Ga2Ag2Ca(100) (P4/nmm, tetragonal), 8.6 Å slab by DFT (PBEsol) → average distance from each atom to its closest neighbor 2.687 Å, vertical distance between the film's topmost and bottommost nuclei 6.801 Å, closest atom–atom distance 2.487 Å
NiAg2Sr2O2Se2(100) (I4/mmm, tetragonal), 5.9 Å slab by r2SCAN meta-GGA → average distance from each atom to its closest neighbor 2.387 Å, vertical distance between the film's topmost and bottommost nuclei 4.784 Å, closest atom–atom distance 1.966 Å
CaSn2Te3 (P-3m1) by WC → harmonic mean of the directional hole effective masses 0.134 mₑ
MoCuAl4 (P4/mmm), (101) surface, 13.5 Å film by DFT (PBEsol) (remark: doubtful: the cells may differ in a second way, such as a distortion that only some of them made, so their differences needn't come from the stated change) → vacuum work function 4.2 eV
Pt5S4Se3Te3 (P3m1, trigonal), neutral antisite tellurium on the selenium sublattice (site 1 of 3), 45-atom cell, μi = μi(pure element) by r2SCAN+D3(BJ) → defect formation energy 0.2 eV
Ga2HgS2Se2 (P1, triclinic), neutral vacancy on the gallium sublattice (site 1 of 2), 35-atom cell, μi = μi(pure element) by MACE-MPA-0 (machine-learned potential) → defect formation energy 3.6 eV
Al4NiCo3 (P4/mmm, tetragonal), neutral vacancy on the aluminum sublattice (next to 8 Co), 32-atom simulation cell by r2SCAN meta-GGA → mean outward displacement of first-shell atoms from the defect site -0.022 Å, greatest distance moved by any host atom 0.066 Å
Sn4Rh(101) (P4/nbm, tetragonal), 8.5 Å slab by DFT (PBEsol) → vacuum work function 4.4 eV
Ir7In (Fm-3m), neutral In vacancy, 32-atom cell, In-rich by SG4 (remark: doubtful) → defect formation energy 1.6 eV
RuNiSi (Pnma) by DFT (PBEsol) → near-Fermi-level density of states (DOS, window half-width ≈ 0.4 eV) 0.789 states/eV per atom, Voigt–Reuss–Hill shear modulus 101.1 GPa, Hill Young's modulus EH 268.7 GPa, maximum zone-centre phonon frequency ω_max of the modelled cell 404.6 cm-1, polycrystalline Poisson's ratio ν (Hill average) 0.328, vL (polycrystal) 6.687 km s⁻¹
Au4VHf (P4/mmm, tetragonal) by DFT (PBEsol) → C13 130.1 GPa, C33 303.2 GPa, C44 78.16 GPa, largest atomic spin magnetic moment 1.754 μ_B, polycrystalline Poisson's ratio ν (Hill average) 0.374
Ni3Sb(100) (I4/mmm, tetragonal), 7.3 Å slab by HSE06 hybrid DFT → vacuum work function 4.6 eV
low cristobalite (SiO2), platinum on the silicon site, sublattice concentration 1/8 by HISS → calculated width of the largest electronic gap close to EF 3.375 eV, calculated E_LUMO − E_HOMO 2.382 eV, total magnetic moment per cell 2 μ_B, largest atomic spin magnetic moment 0.946 μ_B; vs measured: undoped SiO2 (quartz, P3121): band gap = 9.0 eV (approximate)
CaSrBa4O6 (C2/m, monoclinic) by DFT-LDA → Voigt–Reuss–Hill shear modulus 49.38 GPa, Hill Young's modulus EH 125.5 GPa, maximum zone-centre phonon frequency ω_max of the modelled cell 425.6 cm-1, polycrystalline Poisson's ratio ν (Hill average) 0.271, vL (polycrystal) 5.194 km s⁻¹, S-wave velocity of the polycrystalline material 2.912 km s⁻¹
GaPd2Ba(11-20) (R-3m, rhombohedral), 6.6 Å slab by r2SCAN+SOC → vacuum work function 3.2 eV
ZnMg5O6 (P-3m1, trigonal), neutral vacancy on the magnesium sublattice (site 2 of 3), 48-atom simulation cell by r2SCAN+D4 (remark: doubtful: the moment doesn't fit the electron count, so bands are partly filled on this k-mesh) → calculated width of the largest electronic gap close to EF 4.208 eV, calculated E_LUMO − E_HOMO 0.000 eV
Pd2Nb3 (I4/mmm, tetragonal), neutral vacancy on the palladium sublattice, 25-atom simulation cell by r2SCAN meta-GGA → mean outward displacement of first-shell atoms from the defect site -0.015 Å, greatest distance moved by any host atom 0.040 Å
PdSrP(001) (P213, cubic), 6.4 Å slab by BLYP → vacuum work function 3.1 eV
TaNb6Co6 (R-3m), (10-11) surface, 8.4 Å film by HSE06 hybrid DFT → vacuum work function 4.1 eV
Al5As3Sb2 (R3m), (11-20) surface, 8.3 Å film by HISS+SOC → electron affinity χ 4.0 eV
Sn2GeSiO8 (Imm2), (100) surface, 9.7 Å film by HSEsol → ionization potential 8.4 eV
GaVHfN (P-3m1, trigonal), neutral antisite hafnium on the gallium sublattice, 32-atom cell, μi = μi(pure element) by MS-B86bl (remark: doubtful: it includes the strain energy of another functional's geometry) → defect formation energy 1.2 eV
Ba3Cu3Si2 (R-3m), neutral Cu-on-Si antisite, 32-atom cell by r2SCAN meta-GGA → near-Fermi-level density of states (DOS, window half-width ≈ 0.4 eV) 0.451 states/eV per atom
Nb5Ta2(0001) (R-3m, rhombohedral), 6.6 Å slab by vdW-DF3-opt2 → near-Fermi-level density of states (DOS, window half-width ≈ 0.2 eV) 1.094 states/eV per atom